Simulation summary

With transition-state theory on rev-vdW-DF2//r2SCAN+rVV10, we obtain for the etch step (*Si)2(*SiF)SiF + HF(g) → (*Si)(*SiF)SiF2 + *SiH (HF breaking the Si-Si back bond; doped with P; P in place of a subsurface Si, two bonds from the site) on dimerized Si(100)-(2×1) with one terminal Si-F bond per dimer atom (in-plane cell area of 1.18 nm²) (remark: r2SCAN+rVV10 missed its lab check on barriers; a state is metallic, and so sensitive to the k-mesh; for very heavy doping, and the dopant's effect is uncertain by about 0.1 eV) a log₁₀ of the barrier-crossing rate (s⁻¹ per free site) from the gas phase at 25 °C and 1 Torr of -15.8, a log₁₀ of the barrier-crossing rate (s⁻¹ per free site) from the gas phase at 250 °C and 1 Torr of -7.7, a log₁₀ of the barrier-crossing rate (s⁻¹ per free site) from the gas phase at 600 °C and 1 Torr of -3.3, a log10 of the forward rate constant (s⁻¹) at 25 °C, starting from the adsorbed reactant of -12.2, a log10 of the forward rate constant (s⁻¹) at 250 °C, starting from the adsorbed reactant of -1.7 and a log10 of the forward rate constant (s⁻¹) at 600 °C, starting from the adsorbed reactant of 3.9.
Calculations on Mo65C35 (amorphous) (melt-and-quench structure, atoms held fixed) with LDA + Kubo-Greenwood on PBEsol geometries (remark: the same calculation in r2SCAN missed its lab check on glasses; some light atoms bonded to each other; a learned potential made the glass) yield a residual electrical resistivity of 135 micro-ohm cm.
With r2SCAN+rVV10 on r2SCAN geometries, we obtain for an Cu atom dissolved interstitially in amorphous ZnSnO3 (charge q = +2, average of all cells) (remark: not checked against measurements; a learned potential made the glass) a migration barrier over 10 Å from the lowest-energy site of 1.72 eV.
With r2SCAN+rVV10, we obtain for the etch step (*NH)2(*O)SiF + HF(g) → (*NH)2SiF2 + *OH (HF breaking the Si-O back bond) on a-Si2N2O (1.7 NH2 nm⁻², 3.4 OH nm⁻², 3.4 NH nm⁻²) (reactant geometry at the Si center: r(Si-F) = 1.59 Å, r(Si-O) = 1.64 Å, r(Si-N) = 1.69, 1.71 Å, the 1.64 Å bond dissociates, in-plane cell area 1.18 nm²) (remark: its edge-sharing tetrahedra may be unusually reactive; one patch of a glass that a learned potential made; one site of one small amorphous model; the surface is metastable, as it has a lower form) a ZPE(product) − ZPE(separated reactants) of 0.08 eV.
Calculations on the aqueous cleavage of the Si-O bond of SiH(OH)2-OSiH3 (a cluster model of hydrogen silsesquioxane) by acid hydrolysis with H3O⁺ (3 further explicit waters, etchant at 1 mol/L, associative path) with DLPNO-CCSD(T)/CBS//B3LYP-D4 plus ωB97M-V/SMD solvation (remark: this method missed its lab check; the change with temperature is unreliable; probably too high, as the hydronium must stay beside the bond) yield a log10 of the pseudo-first-order Eyring rate constant per bond in s⁻¹ at 80 °C and 1 mol/L etchant of -2.0 and a log10 of the pseudo-first-order Eyring rate constant per bond in s⁻¹ at 160 °C and 1 mol/L etchant of -1.1.
With detailed balance with unit sticking on r2SCAN+rVV10//rev-vdW-DF2, we obtain for CH2NH adsorbed on Si-terminated ZrSi2(021) (axes c < a < b) (remark: the same calculation in rev-vdW-DF2 missed its lab check on binding energies) a log10(k_des/s⁻¹) at 200 °C of -4.1, a log10(k_des/s⁻¹) at 300 °C of -0.3 and a log10(k_des/s⁻¹) at 400 °C of 2.4.
Calculations on the atomic O adsorbate on the Si-terminated IrSi(011) slab (axis setting b < a < c) with rev-vdW-DF2 (remark: this method missed its lab check) yield a ΔE_f [H2O(g)/H2(g) reference] of 0.17 eV.
Calculations on a surface Ni atom (bonded to 4 Si, and to Se of the adsorbate; 0.1 Å above the adsorbate-free surface's top heavy atom) beside reacted H2Se (split into Se (on Ni and Si) and 2 × H (on Si)) on bare NiSi(010), in the setting Pnma, whose b is the shortest axis (coverage 0.89 per nm²) with r2SCAN+rVV10 (remark: the thin slab distorts; the surface is metastable, as it has a lower form; other products may be lower) yield a minimum Ni–Si bond length of 2.25 Å, a longest Ni–Si bond of 2.39 Å and a Ni–Se bond length to the adsorbate of 2.45 Å.